{"compound": "C10Br8", "space_group": "P21/c", "method": "HSE06+D3", "calculated direct band gap [eV]": 2.846}